| Crystal | Space group | Method | Result |
|---|---|---|---|
| triclinic CsHg₂InBr₈ | P-1 | r2SCAN+rVV10 | EFG Vzz (Hg) 31.1 ×10²¹ V/m²; asymmetry parameter of the electric field gradient at Hg 0.67 |
| ScMnSn | P-62m | r2SCAN+SOC | MAE density 0.26 MJ/m³; MAE 0.10 meV per magnetic atom |